{"formula": "the aqueous cleavage of the Si-O bond of Si(OSiH3)F2-OSiH3 (a cluster model of SiO2) by HF2⁻", "case": "no further explicit waters, etchant at 1 mol/L, associative path", "xc": "ωB97M-V/C-PCM//B3LYP-D4", "remark": "this method missed its lab check; with so few waters the barrier may be far off", "Gibbs free energy of activation ΔG‡ at 25 °C for the greatest climb from the reactants or any previously reached minimum [kJ mol⁻¹]": 69.5, "log10 of the pseudo-first-order Eyring rate constant per bond in s⁻¹ at 25 °C and 1 mol/L etchant": 0.6}
{"formula": "Ir(CH2CHCH2)(CO)3 adsorbed on Ir(211) precovered with 7.7 CO per nm²", "case": "1.82 nm² cell", "xc": "rev-vdW-DF2", "remark": "this method missed its lab check on clean surfaces; an adsorbed state may be short-lived; it may split as it lands", "adsorption energy E_ads (negative = bound) [eV]": -2.64, "adsorption energy relative to that on the clean surface (positive = destabilized) [eV]": 1.33}
{"formula": "amorphous InGaZnO4 with 6.9 OH per nm²", "case": "band of the symmetric Si-Cl stretch of Cl bonded to Si (mixed with the skeletal bend at Si bonded to Cl, two O and Si; one mode per cell) at the reacting site after the step O-H* + O-Si(SiCl3)Cl2* → (O)2Si(SiCl3)Cl* + HCl (earlier: Si2Cl6 binds at O-H and loses Cl as HCl; SiCl3 = trichlorosilyl), 1.2 nm² cell", "xc": "rev-vdW-DF2", "remark": "such values missed their lab check in r2SCAN+rVV10; one small patch, and a learned potential made the glass; the product may have lower forms; less sure, as it couples to atoms that were held", "harmonic frequency [1/cm]": 410}
{"formula": "amorphous Al2O3 with 7.2 OH groups/nm²", "case": "C atom (in C2H5Zn; bonded to 2 H, C and Zn) of the adsorbed product of the step O-H* + ZnEt2 → O-ZnEt* + C2H6, coverage = 0.90/nm2", "xc": "r2SCAN on r2SCAN+rVV10 geometries", "remark": "one small patch, and a learned potential made the glass; the surface is metastable, as it has a lower form; the product may have lower forms", "C Bader charge (ground state) [e]": -0.31, "C Bader charge (core-hole state, incl. hole charge) [e]": -1.15, "increase in the adsorbate's Bader electron population with the core hole (an overestimate of the charge transfer)": 0.16}
{"formula": "RhCl(ads) on (Al,Rh)-terminated RhAl(110) with AlCl(ads) already present at 5.9 nm⁻²", "case": "A = 1.01 nm²", "xc": "rev-vdW-DF2", "remark": "this method missed its lab check on clean surfaces; an adsorbed state may be short-lived", "formation energy referenced to solid Rh and gas-phase HCl and H2 [eV]": -1.70, "adsorption energy relative to that on the clean surface (positive = destabilized) [eV]": -1.55}
{"formula": "oxygen vacancy with an added hydrogen atom near the interface of orthorhombic Hf0.5Zr0.5O2(100) deposited on amorphous SiO2", "case": "located 0.3 Å inside the orthorhombic Hf0.5Zr0.5O2 layer from interface 2", "xc": "HISS", "remark": "one site in one model; the defect moves or rebonds away from this site; the passivant doesn't stay bonded at the defect; a nearby site is lower; a lower state of another sort isn't counted; includes a wider rearrangement of the stack; its depth differs with its charge; not checked against measurements", "binding energy (positive if bound) relative to a free H atom (Fermi level at the VBM of orthorhombic Hf0.5Zr0.5O2) [eV]": 5.40, "binding energy (positive if bound) relative to a free H atom (Fermi level at mid-gap of orthorhombic Hf0.5Zr0.5O2) [eV]": 2.18}
{"formula": "non-crystalline In–Ga–Zn oxide with [In]:[Ga]:[Zn] = 3:2:1", "case": "In atom (bonded to 6 O; 3.70 Å from the defect) at an O vacancy (charge +2; the missing O was bonded to 1 In, 2 Ga and 1 Zn; nearest metals Zn at 2.4 Å, Ga at 2.5 Å, In at 2.8 Å, Ga at 2.9 Å and Ga at 3.5 Å)", "xc": "HSE06 on r2SCAN geometries", "remark": "such values missed their lab check, which had only other elements; a learned potential made the glass", "¹¹⁵In NQCC (C_Q) [MHz]": -68}
{"formula": "non-crystalline In–Ga–Zn oxide with [In]:[Ga]:[Zn] = 2:3:1", "case": "O atom (of a hydroxyl; neighbours Ga at 1.88 Å (which has 4 O), In at 2.22 Å (5 O); H at 0.978 Å; 0.98 Å from the defect) at interstitial H (charge +1; as a hydroxyl; nearest metals Ga at 2.3 Å, Zn at 2.5 Å, In at 2.6 Å, Ga at 3.0 Å and In at 3.2 Å), convolved with a 1 eV broadening function, energies calibrated on the observed peak of ZnO", "xc": "r2SCAN with a full core hole", "remark": "such values missed their lab check; a learned potential made the glass", "O K-edge XANES onset energy at σ = 0.25 Mb [eV]": 533.71, "intensity-weighted mean energy of the O K-edge absorption (528–548 eV) [eV]": 539.14, "photon energy of the 1st of 2 absorption maxima at the oxygen K edge [eV]": 536.7, "absorption peak position E_peak at the O K edge (peak 2 of 2) [eV]": 546.0}
{"formula": "amorphous indium zinc oxide with an atomic In:Zn ratio of 1:2", "case": "O atom (bonded to 1 In and 3 Zn at 1.96 to 2.28 Å), pristine structure from quench run 6", "xc": "r2SCAN with semicore states", "remark": "such values missed their lab check; a learned potential made the glass", "oxygen-17 quadrupolar coupling C_Q [MHz]": -1.29}
{"formula": "(101) face of α-cristobalite (SiO2) bearing 4.9 single silanols (≡Si–OH) per square nanometre", "case": "reaction O-AlEt2* + N2O → O-AlEt(OEt)* + N2 (oxidant's insertion; following O-H* + AlEt3 → O-AlEt2* + C2H6; the grafted Al is bonded to one O and one OH of the surface), simulation cell of area 1.63 nm²", "xc": "RPBE//r2SCAN+rVV10", "remark": "not checked against measurements", "ΔE_ads of the pre-reaction complex (negative when bound) [eV]": 0.15, "reaction energy with reactants and products at infinite separation [eV]": -3.51, "net energy change from isolated reactants to isolated products at the most favorable site examined [eV]": -3.51, "relative energy of the adsorbed product state before desorption (separated reactants = 0) [eV]": -3.38, "energy cost of releasing the product molecule from the surface into the gas phase [eV]": -0.13}
{"formula": "bare (010) face of beta-Ga2O3", "case": "Si atom (in F3Si; bonded to 3 F, and to O of the surface) of reacted SiF4 (split into F3Si (on Ga and O) and F (on Ga)), coverage = 0.73/nm2", "xc": "r2SCAN ΔSCF on r2SCAN+rVV10 geometries", "remark": "its lab check passed, but had no case like this; the surface is metastable, as it has a lower form; other products may be lower", "Si 2p3/2 BE (vs. E_vac of the adsorbate-free surface, one-point calibration to experiment) [eV]": 110.29}
{"formula": "amorphous Ga-Zn oxide (Ga:Zn = 1:2)", "case": "O atom (bonded to 4 Zn; 3.34 Å from the defect) at an O vacancy holding one H (charge +1; as H on metal; the missing O was bonded to 4 Zn; nearest metals Zn at 1.7 Å, Zn at 2.0 Å, Zn at 2.2 Å, Zn at 2.7 Å and Zn at 3.2 Å)", "xc": "r²SCAN", "remark": "such values missed their lab check; a learned potential made the glass", "oxygen-17 quadrupolar coupling C_Q [MHz]": -2.69, "asymmetry parameter η of the electric field gradient tensor": 0.40}
{"formula": "elementary step AlCl3F* → AlCl3* + F* on the F-precovered (8.6 per nm²) Al-terminated Al3Ta(110) surface", "case": "A = 1.4 nm²", "xc": "rev-vdW-DF2", "remark": "this method missed its lab check on clean surfaces' barriers; the surface itself rearranges; only an estimate, as no saddle converged; it binds differently on the clean surface", "transition-state energy relative to that on the clean surface, both referenced to the gas phase [eV]": 2.05}
{"formula": "the first transition state in the aqueous cleavage of the Ta-O bond of TaO(OH)2-OTaO(OH)2 (a cluster model of Ta2O5) by F⁻", "case": "no further explicit waters, etchant at 1 mol/L, a path on which the metal first binds the new group; at this point: Ta-F forms", "xc": "B3LYP-D4/C-PCM", "Ta–O(leaving group) distance [Å]": 1.942, "imaginary-mode frequency ν_i (magnitude) [1/cm]": 109, "tantalum–fluorine separation along the forming bond [Å]": 2.953, "angle θ between the incipient bond and the bond to the leaving group (LG) [°]": 81}
{"formula": "encounter complex for gas-phase conversion of TaH2F3 and BH3 into TaH3F2 and BH2F by ligand exchange", "case": "in the singlet electronic state", "xc": "ωB97X-D3(BJ)", "r_B–F (bond formed during the reaction) [Å]": 3.06, "bond order (Mayer) of the B–F bond formed on going from reactants to products": 0.00}
{"formula": "gas-phase dissociative ionization e⁻ + SbMe2(NiPr2) → SbMe(NiPr2)⁺ + CH3 + 2 e⁻", "xc": "B2GP-PLYP-D3(BJ)//ωB97X-D3(BJ)", "remark": "not checked against measurements", "thermodynamic energy threshold E_thr at 0 K [eV]": 8.42}
{"formula": "bare θ-TaN(0001), ending in Ta", "case": "Ru atom (bonded to 3 Ta of the surface) of reacted RuO4 (split into Ru (on Ta) and 4 × O (on Ta)), coverage = 1.12/nm2", "xc": "RPBE ΔSCF on r2SCAN+rVV10 geometries", "remark": "not checked against measurements; the surface is metastable, as it has a lower form; other products may be lower; less sure for a transition metal in a compound", "Ru 3d5/2 BE shift from Ru with 4 bonded O neighbors in RuO4 vapor (WF of the adsorbate-free surface added) [eV]": -10.83}
{"formula": "trimolybdenum silicide", "sg": "Pm-3n", "case": "V_Si–N complex, N coordinated to 4 Mo, one Mo atom shifted from its own site onto the Si sublattice", "xc": "r²SCAN", "remark": "not checked against measurements", "ZPE-uncorrected E_bind(N_i–vacancy) with attraction taken as positive [eV]": 2.13, "interstitial N–vacancy binding energy including zero-point energy (positive = attractive) [eV]": 2.14}
{"formula": "reaction Co(Me-amd)2* → Co(CH3NC(CH2)NCH3)(Me-amd)* + H* on Si-terminated CoSi2(111) precovered with 8.1 H per nm²", "case": "1.49 nm² cell, Me-amd: N,N'-dimethylacetamidinate", "xc": "rev-vdW-DF2", "remark": "this method missed its lab check on clean surfaces' barriers; the layer has a lower arrangement that the search missed; the clean surface was searched harder than the layer", "transition-state energy relative to that on the clean surface, both referenced to the gas phase [eV]": 0.55}
{"formula": "Si2H6(a) → SiH3SiH2(a) + H(a) on Rh(211) precovered with 1.7 hexafluoroacetylacetonato ligands/nm²", "case": "1.78 nm² cell, hfac: hexafluoroacetylacetonate", "xc": "harmonic transition-state theory on rev-vdW-DF2", "remark": "this method missed its lab check on clean surfaces' barriers; the layer has a lower arrangement that the search missed; the search may have missed a lower arrangement of the layer; the saddle is mainly another motion than the bond's breaking", "log10 of the reactive uptake coefficient at 300 °C, excluding site blocking by the layer": -2.8}
{"formula": "2H-stacked MoS2 (P63/mmc) in which iodine substitutes for 2.08% of the sulfur atoms (impurity density 7.7×10²⁰ cm⁻³)", "case": "layered bulk, periodic dopants (q = 0), undoped r2SCAN+rVV10 cell, w/o SOC", "xc": "TASK on r2SCAN+rVV10 geometries", "remark": "not checked against measurements; its carriers are neither clearly free nor bound", "change in VBM energy due to doping, with the host atom cores as reference [eV]": -0.008, "Bloch spectral weight of the VB edge [%]": 98, "iodine character of the valence band edge [%]": 0.2, "E_v(minority spin) − E_v(majority spin) [eV]": 0.028}
{"formula": "wurtzite Al0.75Sc0.25N with O on 6.25% of the anion sites and compensating vacancies on 2.08% of the cation sites", "case": "(0001) film at +1% biaxial strain, one quasi-random Al35Sc12N45O3 cell, lowest unconstrained path found for polarization reversal in 48 formula units", "xc": "r2SCAN+rVV10", "volume per cation at the transition state [Å3]": 22.76, "axial ratio c/a at the transition state": 1.526, "calculated band gap (at the transition state) [eV]": 3.30}
{"formula": "reaction Sc(Me-amd)3* → Sc(Me-amd)2* + Me-amd* on Al/Sc-terminated Al3Sc(111) precovered with 10.3 Sc per nm²", "case": "2.03 nm² cell, Me-amd: N,N'-dimethylacetamidinate", "xc": "harmonic transition-state theory on rev-vdW-DF2", "remark": "this method missed its lab check on clean surfaces' barriers; the surface itself rearranges; the program warned about an electronic state; may be too fast, as any rise to the separated fragments isn't counted", "log10(k_f/s⁻¹) at 200 °C": 10.4, "log10(k_f/s⁻¹) at 300 °C": 10.8, "log10(k_f/s⁻¹) at 400 °C": 11.2, "log10 of the reaction probability per incident gas molecule at 300 °C": 0.0}
{"formula": "cluster of 3 indium atoms on hydroxylated monoclinic HfO2(-111) with 2.3 terminal OH per nm² and 2.3 bridging OH per nm²", "case": "prior to any reaction with the substrate", "xc": "rev-vdW-DF2", "remark": "the same calculation in r2SCAN+rVV10 missed its lab check", "energy of the non-flat (heaped or upright) geometry referenced to the flat-lying geometry [eV]": 0.23}